First-principles data

Within MACE-MPA-0 (machine-learned potential), SrCa3Pb2Ti2O12 in P-4 (remark: doubtful: the cell and its end members may not have kept one structure) is found to have an enthalpy of mixing ΔH_mix from the I4/m end members Sr2PbTiO6 and Ca2PbTiO6 of 0.932 meV atom⁻¹.